Simulation summary

[HSE] Na2CrO4·4H2O (space group P21/c), (011) surface, ending in H over half a plane of O, half a plane of O, H, NaH2 and OH2, from the bulk band edges: electron affinity = 3.30 eV
[r²SCAN+rVV10] VF5 (vanadium pentafluoride) (space group #62), (101) facet, terminated by 3 F, with V (out of VF), 2 F, 2 F, F (out of VF), VF2 and F beneath, from the bulk band edges: electron affinity = 7.21 eV
[r²SCAN] FeHo2C4 (space group #72): nearest neighbours (C–C) = 1.37 Å, nearest neighbours (Fe–C) = 1.90 Å, nearest neighbours (Ho–C) = 2.37 Å
[r²SCAN+rVV10] MgCa3Te4(111) slab (space group #123), terminated by half a plane of MgTe, with CaTe beneath: outer atoms move out from slab middle (Mg) = -0.56 Å, outer atoms move out from slab middle (Te) = -0.13 Å
[HSE] AlLaBa2Te5(100) slab (space group #36), terminated by half a plane of AlLaBa2Te5, with AlLaBa2Te5 beneath, from the bulk band edges: ionization potential = 4.88 eV
[r²SCAN with HSE06 band edges] Cu3SbS4 (space group Pmn21), Cu vacancy, site 4b at 0.25 0.33 0.5, in the growth that favours it most (remark: further charges may be stable): formation energy with Fermi level at valence band top (charge -1) = 0.55 eV
[r²SCAN] monoclinic hafnium oxide (space group #14), complex of Li in an interstitial position and a C substitutional on O (remark: the host may rearrange around C_O–Li_i(+7); C_O–Li_i(+7) may not be converged; C_O–Li_i(+5) may not be converged): transition level above valence band (+7/+5) = 1.04 eV
[r²SCAN+rVV10 with HSE06 band edges] SbSe2 (space group #12), vacancy on the Se sublattice, 4i site, fractional coordinates 0.39, 0, 0.93, growth regime where this defect forms most readily (remark: further charges may be stable): formation energy with Fermi level at valence band top (charge 0) = 0.72 eV, formation energy with Fermi level at valence band top (charge -2) = 2.79 eV
[HSE] CaAl4S7 (space group Pmn21), Ca vacancy: transition level above valence band (+2/0) = 1.22 eV, transition level below conduction band (+2/0) = 3.30 eV, transition level above valence band (0/-1) = 1.38 eV, transition level below conduction band (0/-1) = 3.14 eV, transition level above valence band (-1/-2) = 1.52 eV, transition level below conduction band (-1/-2) = 3.00 eV
[r²SCAN+rVV10 with HSE06 band edges] WSeS (tungsten sulfoselenide) (space group #187), vacancy on the W sublattice, Wyckoff 1d, x = 1/3, y = 2/3, z = 0.5, chemical potentials most favourable to this defect: formation energy with Fermi level in mid gap = 3.52 eV
[r²SCAN+rVV10] Cu2HgSnTe4 (space group I-42m), dilute Ru solute (remark: it replaces Sn): heat of solution at saturation = 1.87 eV, change of volume = -23.7 Å³ per solute atom
[r²SCAN+rVV10] AgBS2 (space group C2/c), (11-1) surface, ending in S over Ag: tensile surface stress averaged over directions = 0.1 N/m
[r²SCAN+rVV10] AlCuCOCl4(011) slab (space group #2), terminated by O (out of OCl), with C, Cl (out of OCl) and Cu beneath: surface energy = 0.11 J/m2
[HSE] Cr2GaKO8(001) slab (space group #12), terminated by half a plane of K, with O beneath, from the bulk band edges: electron affinity = 2.85 eV
[r²SCAN with HSE06 band edges] La3MgAlS7 (space group P63), Sc on Mg's site: zero phonon line (hole capture at charge 0) = 2.67 eV, relaxation energy (hole capture at charge 0) = 0.39 eV, mean phonon energy (hole capture at charge 0) = 30 meV, lower bound on the Huang Rhys factor (hole capture at charge 0) = 12.8, classical barrier to nonradiative capture (hole capture at charge 0) = 3.35 eV, emission peak if radiative (hole capture at charge 0) = 2.28 eV
[HSE] PrLiO2(102) slab (space group #14), PrO-terminated, with O beneath, from the bulk band edges (remark: 4f levels left out): electron affinity = 0.08 eV
[r²SCAN] CsSbF4 (cesium tetrafluoroantimonate(III)) (space group #55), (201) facet, terminated by half a plane of F, with F beneath: surface energy = 0.16 J/m2
[r²SCAN] Ge7Si25 (space group P1), (001) surface, ending in Ge3Si over GeSi3: work function = 4.77 eV
[r²SCAN] DyAgSe2 (space group P212121), (001) surface, ending in Se over DyAg, Se and Se: outer atoms move out from slab middle (Se) = 0.16 Å
[r²SCAN+rVV10 with HSE06 band edges] anti-CdCl2-type Cs2O (space group R-3m), O vacancy (remark: further charges may be stable): zero phonon line (hole capture at charge +1) = 1.20 eV, relaxation energy (hole capture at charge +1) = 0.32 eV, mean phonon energy (hole capture at charge +1) = 28 meV, lower bound on the Huang Rhys factor (hole capture at charge +1) = 11.5, classical barrier to nonradiative capture (hole capture at charge +1) = 0.62 eV, emission peak if radiative (hole capture at charge +1) = 0.89 eV
[HSE] Ag2PdIrF8 (space group P-1), (110) surface, ending in F over F, F and AgF, from the bulk band edges: ionization potential = 7.80 eV
[r²SCAN+rVV10] PtCo2La6 (space group #162): exfoliation energy = 53.5 meV/Å², exfoliation energy = 259 meV/atom, exfoliation energy from a better stacking = 59.7 meV/Å², layer states at Fermi level = 0.83 per eV per atom, layer work function = 2.73 eV
[r²SCAN] U3Si2C2(001) slab (space group #139), terminated by half a plane of U, with Si, U and C beneath: outer atoms move out from slab middle (U) = -0.50 Å
[r²SCAN with HSE06 band edges] Ca3Al2P4 (space group C2/c), Ni on Al's site: transition level above valence band (+1/0) = 0.26 eV, transition level below conduction band (+1/0) = 1.67 eV, transition level above valence band (0/-1) = 0.51 eV, transition level below conduction band (0/-1) = 1.42 eV, transition level above valence band (-1/-2) = 1.22 eV, transition level below conduction band (-1/-2) = 0.71 eV
[r²SCAN] Zr2CoS4(40-1) slab (space group #8), CoS2-terminated, with Co beneath, from the bulk band edges: ionization potential = 4.20 eV
[HSE] 2H-MoS2 (space group P63/mmc), C on S's site next to F on S's site (remark: shallow levels aren't counted): highest stable charge = 0 e, lowest stable charge = -2 e
[r²SCAN] tungstenite (tungsten disulfide) (space group #194), complex of a vacancy on the W sublattice and an O substitutional on S (remark: O_S–v_W(-3) may not be converged; v_W(-3) may not be converged): binding energy (positive if they attract) (O_S(0) + v_W(-3) → O_S–v_W(-3)) = 0.45 eV
[r²SCAN with HSE06 band edges] HfK2H6 (space group #189), native H interstitial, chemical potentials set by the host's decomposition products: formation energy with Fermi level at valence band top (charge +1) = -0.98 eV, formation energy with Fermi level at valence band top (charge 0) = 2.32 eV, formation energy with Fermi level at valence band top (charge -1) = 4.73 eV
[DD-RSH-CAM] ZnCdS2 (space group #115), vacancy on the S sublattice (remark: further charges may be stable): transition level above valence band (+2/0) = 1.64 eV, transition level below conduction band (+2/0) = 1.51 eV
[r²SCAN+rVV10] C8H7Co2O6P (space group Cc): exfoliation energy = 13.3 meV/Å², exfoliation energy = 11 meV/atom, layer ionisation energy = 4.43 eV, layer electron affinity = 3.01 eV
[HSE] zinc silicate-II, Li substitutional on Zn (remark: further charges may be stable): transition level above valence band (0/-1) = 0.76 eV, transition level below conduction band (0/-1) = 3.98 eV
[r²SCAN with HSE06 band edges] GeSiS4 (space group #82), Sb substitutional on Ge: emission width at 300 K (hole capture at charge 0) = 0.48 eV